DFT results

crystal & space group & case & method & remark & result \\
\hline
GaAl3N4 & Cm & +2.4% biaxial strain in the (001) plane & PBEsol & - & strain energy per atom 13.84 meV/atom; half-trace of the in-plane stress tensor (compression negative) 8.506 GPa \\
rhombohedral Ba$_2$BiTaO$_6$ & - & +2% uniaxial strain along [0001], other dimensions held & PET-OMat-S (machine-learned potential) & - & strain energy per atom 3.348 meV/atom; σ (uniaxial, tension positive) 3.185 GPa \\
ordered W$_{0.5}$Mo$_{0.5}$S$_2$ & - & 2D form, +2% uniaxial strain in its plane, at right angles to a shortest lattice vector & Stillinger-Weber (force field) & - & strain energy per atom 3.819 meV/atom; uniaxial stress (tension positive) 2.134 N/m \\
ordered Ga$_{0.125}$Al$_{0.875}$As & P$\bar{4}$m2 & +3% biaxial strain in the (001) plane & PET-OMat-S+D3(BJ) (machine-learned potential) & - & strain energy per atom 13.03 meV/atom; half-trace of the in-plane stress tensor (compression negative) 2.983 GPa \\
CrTiZrN3 & Imm2 & +1% biaxial strain in the (001) plane, other dimensions held & MACE-MPA-0 (machine-learned potential) & - & strain energy per atom 2.996 meV/atom; half-trace of the in-plane stress tensor (compression negative) 4.552 GPa \\
ordered Hf$_{0.5}$Ti$_{0.5}$N & P4/mmm & +3% biaxial strain in the (001) plane & PBE & doubtful & strain energy per atom 32.08 meV/atom \\
Fe$_3$Co$_7$ & Amm2 & +2% biaxial strain in the (001) plane & EAM (force field) & - & strain energy per atom 5.828 meV/atom; half-trace of the in-plane stress tensor (compression negative) 3.892 GPa \\
O3-sodium chromite & R$\bar{3}$m & -3% uniaxial strain along [1-100], other dimensions held & MACE-MPA-0+D3(BJ) (machine-learned potential) & not the ground state & strain energy per atom 8.479 meV/atom; σ (uniaxial, tension positive) -8.827 GPa \\
4H-germanium & P6$_3$/mmc & +3% biaxial strain in the (0001) plane & r2SCAN & - & strain energy per atom 20.87 meV/atom; half-trace of the in-plane stress tensor (compression negative) 4.425 GPa \\
PtPdSi$_2$ & P2$_1$/m & -3% biaxial strain in the (010) plane, other dimensions held & PET-OMat-S (machine-learned potential) & - & strain energy per atom 32.48 meV/atom; half-trace of the in-plane stress tensor (compression negative) -12.27 GPa \\
SiCl$_3$ & C2/m & +6.75% shear strain between [010] and [100] & rev-vdW-DF2 & - & strain energy per atom 2.615 meV/atom; shearing stress 0.438 GPa \\
ReO3-type tungsten trioxide & - & -0.5% biaxial strain in the (001) plane & r2SCAN & - & strain energy per atom 1.745 meV/atom; half-trace of the in-plane stress tensor (compression negative) -3.636 GPa \\
SiGeC2 & P-6m2 & -2.25% biaxial strain in the (10-10) plane, other dimensions held & HSE06 & doubtful: it includes the strain energy of another functional's geometry & strain energy per atom 9.069 meV/atom \\
cadmium chloride (CdCl$_2$) & R$\bar{3}$m & +1.5% biaxial strain in the (0001) plane, other dimensions held & rev-vdW-DF2 & - & strain energy per atom 1.599 meV/atom; half-trace of the in-plane stress tensor (compression negative) 1.092 GPa \\
gallium antimonide-I & - & +2.4% biaxial strain in the (110) plane & revPBE & - & strain energy per atom 8.908 meV/atom \\
ordered Hg$_{0.5}$Zn$_{0.5}$S$_{0.5}$Te$_{0.5}$ & P3m1 & +1.5% biaxial strain in the (0001) plane & PBEsol & - & strain energy per atom 3.417 meV/atom; half-trace of the in-plane stress tensor (compression negative) 1.476 GPa \\
ordered Sn$_{0.2}$Si$_{0.8}$ & R3m & +1.2% biaxial strain in the (0001) plane & PBEsol & - & strain energy per atom 3.145 meV/atom; half-trace of the in-plane stress tensor (compression negative) 1.899 GPa \\
Ruddlesden-Popper Sr$_2$MnO$_4$ & - & +2.25% shear strain between [100] and [001] & SevenNet-l3i5 (machine-learned potential) & - & strain energy per atom 1.178 meV/atom; shearing stress 1.253 GPa \\
silver sulfide (Ag$_2$S) & Cmcm & +3% uniaxial strain along [100], other dimensions held & PBEsol & - & strain energy per atom 6.587 meV/atom; σ (uniaxial, tension positive) 3.568 GPa \\
HgAs$_2$O$_6$ & P$\bar{3}$1m & +0.75% biaxial strain in the (0001) plane & PBE & - & strain energy per atom 1.353 meV/atom; half-trace of the in-plane stress tensor (compression negative) 2.488 GPa \\
In$_2$SbAsSeTe$_5$ & Pm & -2% biaxial strain in the (001) plane & PBE+D3(BJ) & - & strain energy per atom 5.142 meV/atom; half-trace of the in-plane stress tensor (compression negative) -1.471 GPa \\
Sn$_2$Al & I4/mmm & -1.5% uniaxial strain along [110] & SevenNet-l3i5 (machine-learned potential) & - & strain energy per atom 0.165 meV/atom; σ (uniaxial, tension positive) -0.143 GPa \\
hcp silver & P6$_3$/mmc & +3% biaxial strain in the (0001) plane & PET-OMat-S (machine-learned potential) & - & strain energy per atom 12.11 meV/atom; half-trace of the in-plane stress tensor (compression negative) 3.316 GPa \\
10H-zinc sulfide & - & -2% uniaxial strain along [1-100] & Stillinger-Weber (force field) & - & strain energy per atom 1.688 meV/atom; σ (uniaxial, tension positive) -1.425 GPa \\
CdZn2O3 & Cm & +1.5% uniaxial strain along [100] & PET-OMat-S (machine-learned potential) & - & strain energy per atom 0.833 meV/atom; σ (uniaxial, tension positive) 1.332 GPa \\
ordered Ge$_{0.125}$Si$_{0.875}$C & P3m1 & +1.5% uniaxial strain along [0001], other dimensions held & PET-OMAD-S (machine-learned potential) & - & strain energy per atom 3.718 meV/atom; σ (uniaxial, tension positive) 7.420 GPa \\
InCuGa$_2$O$_4$ & P$\bar{6}$m2 & +1.6% biaxial strain in the (10-10) plane & PBE & - & strain energy per atom 5.899 meV/atom; half-trace of the in-plane stress tensor (compression negative) 4.573 GPa \\
CeRu2Si2 & I4/mmm & -0.5% biaxial strain in the (001) plane & PBEsol & - & strain energy per atom 0.988 meV/atom; half-trace of the in-plane stress tensor (compression negative) -1.675 GPa \\
ordered Hf$_{0.25}$Zr$_{0.5}$Ti$_{0.25}$O$_2$ & P2/m & +2% biaxial strain in the (001) plane, other dimensions held & PET-OMat-S (machine-learned potential) & - & strain energy per atom 14.38 meV/atom; half-trace of the in-plane stress tensor (compression negative) 8.933 GPa \\
Hg4SeTe3 & P-43m & -2.4% uniaxial strain along [111] & PBE+D3 & - & strain energy per atom 2.308 meV/atom; σ (uniaxial, tension positive) -1.024 GPa \\
Sr2IrVO6 & I4/m & +1% biaxial strain in the (110) plane & PET-OMAD-S+D3(BJ) (machine-learned potential) & - & strain energy per atom 2.536 meV/atom; half-trace of the in-plane stress tensor (compression negative) 3.597 GPa \\
zircon-type yttrium orthovanadate & - & -1.5% uniaxial strain along [110] & PBEsol & - & strain energy per atom 0.597 meV/atom; σ (uniaxial, tension positive) -0.886 GPa \\